Calculated properties

According to HSE06 on r2SCAN+rVV10 geometries, ZrO$_{2}$ (polar orthorhombic, No. 29) doped with Y and Mo on 6.25% and 3.12% of the cation sites respectively (stress-free, one quasi-random Zr29Y2MoO64 cell) (remark: not checked against measurements) has a calculated VBM–CBM gap (counting any defect levels) of 3.2 eV.
According to PBEsol, Zr-site-substituted BaZrO$_{3}$ in the perovskite structure (2 Hf per 8 f.u.) (one quasi-random cell, stress-free, space group Cmcm) (remark: not checked against measurements; its symmetry isn't settled) has a calculated VBM–CBM gap of 3.3 eV.
According to LDA, a bilayer of GaSe-type GaInS2 (S-In-Ga-S from the bottom) on ZrS2 in AbC BccB stacking (sites lettered from the bottom, anions in capitals, strained to a common lattice) (remark: not checked against measurements) has a calculated VBM–CBM gap of 1.0 eV.
At the HSE06 on r2SCAN+rVV10 geometries level, CaTiO$_{3}$ (perovskite, 8 f.u. cell, 2 Bi in place of Ca, 2 Sc in place of Ti) (one quasi-random cell, stress-free, space group P1) (remark: not checked against measurements) shows a calculated VBM–CBM gap of 3.4 eV.
According to r2SCAN+rVV10, an NbOI2-type monolayer of HfOBr2 (relaxed from a polar start) (remark: not checked against measurements; it has no polar well; another form is lower than the polar one) has a calculated VBM–CBM gap of 2.7 eV.
At the r2SCAN+rVV10 level, rutile TiO2 with 1 In for Ti and 1 Cl for O in 16 formula units (lowest arrangement found, stress-free, space group Cm) (remark: not checked against measurements; the rutile cell can't hold a distortion that may lower it) shows a calculated VBM–CBM gap of 2.3 eV.
At the r2SCAN+rVV10 level, a GaS/PtSSe van der Waals heterostructure with GaS below and PtSSe above, AbbA BcA stacked, PtSSe sequence S-Pt-Se from the bottom (sites lettered from the bottom, anions in capitals, strained to a common lattice) (remark: not checked against measurements) shows a calculated VBM–CBM gap of 1.4 eV.
According to HSE06 on r2SCAN+rVV10 geometries, Al-substituted Pbca Hf$_{0.25}$Zr$_{0.75}$O$_{2}$ (antipolar orthorhombic), Al/(all cations) = 6.25%, compensating O vacancy site fraction = 1.56% (stress-free, one quasi-random Zr23Hf7Al2O63 cell) (remark: not checked against measurements) has a calculated VBM–CBM gap (counting any defect levels) of 5.3 eV.
According to HSE06 on r2SCAN+rVV10 geometries, wurtzite AlN co-doped with Sr (12.5% of cation sites) and Ge (12.5% of cation sites) (stress-free, one quasi-random Al36Sr6Ge6N48 cell) (remark: this method missed its lab check) has a calculated VBM–CBM gap (counting any defect levels) of 2.6 eV.
According to HSE06 on r2SCAN+rVV10 geometries, Cr-substituted Pbca Hf$_{0.5}$Zr$_{0.5}$O$_{2}$ (antipolar orthorhombic), Cr/(all cations) = 12.5%, compensating O vacancy site fraction = 3.12% (stress-free, one quasi-random Hf14Zr14Cr4O62 cell) (remark: not checked against measurements) has a calculated VBM–CBM gap (counting any defect levels) of 4.2 eV.
According to r2SCAN+rVV10, layered hexagonal (held flat) Al0.75Sc0.25N with Be on 2.08% of the cation sites and O on 2.08% of the anion sites (stress-free, one quasi-random Al35Sc12BeN47O cell) (remark: the same calculation in HSE06 missed its lab check) has a calculated VBM–CBM gap (counting any defect levels) of 2.2 eV.
At the PBEsol level, layered hexagonal (held flat) GaN with In on 16.7% of the cation sites (clamped to the wurtzite phase's (0001) plane at -1% biaxial strain, one quasi-random Ga40In8N48 cell) (remark: the same calculation in HSE06 missed its lab check) shows a calculated VBM–CBM gap (counting any defect levels) of 1.6 eV.
According to HSE06, Al-substituted ZrO$_{2}$ in the monoclinic P21/c structure (6.25% of cation sites, filled layer by layer in adjacent planes normal to the polar phase's c axis) with charge-balancing vacancies on 1.56% of the O sublattice (stress-free, Zr30Al2O63 cell) (remark: not checked against measurements) has a calculated VBM–CBM gap (counting any defect levels) of 5.4 eV.
At the HSE06 on r2SCAN+rVV10 geometries level, B3-type BeO with Mg at 8.33% cation-site occupancy (stress-free, one quasi-random Be44Mg4O48 cell) (remark: this method missed its lab check) shows a calculated VBM–CBM gap (counting any defect levels) of 8.5 eV.
At the r2SCAN+rVV10 level, CaTiO$_{3}$ (perovskite, 8 f.u. cell, 4 Sr in place of Ca, 4 Hf in place of Ti) (one quasi-random cell, stress-free, space group P1) (remark: not checked against measurements) shows a calculated VBM–CBM gap of 3.1 eV.
At the rev-vdW-DF2 with spin-orbit coupling level, a bilayer of ZrSSe (S-Zr-Se from the bottom) on SnS2 in AbC BaC stacking (sites lettered from the bottom, anions in capitals, strained to a common lattice) (remark: not checked against measurements) shows a calculated VBM–CBM gap of 0.4 eV.
According to HSE06 on r2SCAN+rVV10 geometries, vacancy-compensated C-doped tetragonal ZrO$_{2}$ (P42/nmc), with C on 3.12% of anion sites and vacancies on 3.12% of O sites (stress-free, Zr32C2O60 cell) (remark: not checked against measurements) has a calculated VBM–CBM gap (counting any defect levels) of 3.8 eV.
According to HSE06 on r2SCAN+rVV10 geometries, Hf$_{0.5}$Zr$_{0.5}$O$_{2}$ (polar orthorhombic, No. 29) doped with Y and P on 6.25% and 6.25% of the cation sites respectively (stress-free, one quasi-random Hf14Zr14Y2P2O64 cell, lowest unconstrained path found for polarization reversal in 32 formula units) has a calculated VBM–CBM gap (at the transition state) of 5.4 eV.
According to HSE06 on r2SCAN+rVV10 geometries, calcium-doped HfO$_{2}$ in the polar Pca2_1 phase, Ca on 6.25% of cation sites with compensating V_O on 3.12% of O sites ((111) film at 0% biaxial strain, one quasi-random Hf30Ca2O62 cell, uniform polarization reversal with the polar and spacer layers swapping roles) has a calculated VBM–CBM gap (at the transition state) of 5.4 eV.
According to HSE06 on r2SCAN+rVV10 geometries, wurtzite AlN with Ca on 16.7% of the cation sites and Ti on 16.7% of the cation sites ((0001) film at +3% biaxial strain, one quasi-random Al32Ca8Ti8N48 cell, uniform polarization reversal through the layered hexagonal structure) has a calculated VBM–CBM gap (at the transition state) of 1.5 eV.
According to HSE06 on r2SCAN+rVV10 geometries, layered hexagonal phase of Al$_{0.75}$Sc$_{0.25}$N with hafnium on 6.25% of the cation sites and a compensating cation-vacancy concentration of 2.08% of those sites, constrained to stay flat (clamped to the wurtzite phase's (0001) plane at +2% biaxial strain, one quasi-random Al32Sc12Hf3N48 cell) (remark: this method missed its lab check) has a calculated VBM–CBM gap (counting any defect levels) of 2.8 eV.
At the HSE06 on r2SCAN+rVV10 geometries level, lanthanum-doped ZrO$_{2}$ in the polar Pca2_1 phase, La on 6.25% of cation sites with compensating V_O on 1.56% of O sites (clamped to the polar phase's (111) plane at +3% biaxial strain, in its own lowest orientation, one quasi-random Zr30La2O63 cell) (remark: not checked against measurements) shows a calculated VBM–CBM gap (counting any defect levels) of 5.2 eV.
At the HSE06 level, HfO$_{2}$ (polar orthorhombic, No. 29) doped with Al and Mo on 6.25% and 3.12% of the cation sites respectively (stress-free, one quasi-random Hf29Al2MoO64 cell) (remark: not checked against measurements) shows a calculated VBM–CBM gap (counting any defect levels) of 3.4 eV.
According to HSE06 on r2SCAN+rVV10 geometries, wurtzite AlN with Mg on 16.7% of the cation sites and Si on 16.7% of the cation sites ((0001) film at -1% biaxial strain, one quasi-random Al32Mg8Si8N48 cell) (remark: this method missed its lab check) has a calculated VBM–CBM gap (counting any defect levels) of 4.4 eV.
At the HSE06 on r2SCAN+rVV10 geometries level, wurtzite GaN with Be on 8.33% of the cation sites and Zr on 8.33% of the cation sites (stress-free, one quasi-random Ga40Be4Zr4N48 cell) (remark: this method missed its lab check) shows a calculated VBM–CBM gap (counting any defect levels) of 3.2 eV.